Formula  Space group  experimental value  Theory  Remark  ΔE_f [eV atom⁻¹]
PbB2ZrS6  R-3, #148  -  GGA-PBEsol  -  -0.7
Pd2CuIn  P4/mmm, #123  -  BLYP  -  -0.3
HfSe2Br2  C2/m, #12  -  rVV10  -  -1.2
In7P5Sb2  R3m, #160  -  PBEsol+D3  doubtful: it includes the strain energy of another functional's geometry  -0.1
MnIn  P6/mmm, #191  -  HSE06  -  0.0
Ga3BP3As  Amm2, #38  -  rev-vdW-DF2  -  -0.2
SrTiNiAs2  I-4m2, #119  -  SCAN  doubtful: it includes the strain energy of another functional's geometry  -1.0
ScZrRh2  Fm-3m  -  GGA-PBEsol  -  -0.9
Ga5NP3As  R3m, #160  -  MACE-MPA-0 (machine-learned potential)  -  -0.3
SrAg2Se2  P-3m1, #164  -  GGA-PBEsol  -  -0.9
chromium diboride  R-3m, #166  CrB2 (hexagonal, P6/mmm): formation enthalpy -30 kcal/mol  r2SCAN-L  -  -0.4
Mg3CoMn6O16  P3m1, #156  -  r²SCAN  not the ground state  -2.2
ordered Ir2Ge0.5Si0.5  P4/mmm, #123  -  LDA  -  -0.1
ZnY2O4  Fd-3m, #227  -  optPBE-vdW  -  -3.1
nickel monosilicide  P6_3/mmc, #194  NiSi (Pnma): formation enthalpy -20.6 kcal/mol, or -0.447 eV/atom (298 K)  LDA  doubtful: it includes the strain energy of another functional's geometry  0.0
Hf2SnGeO8  C222  -  SevenNet-l3i5+D3(BJ) (machine-learned potential)  -  -2.6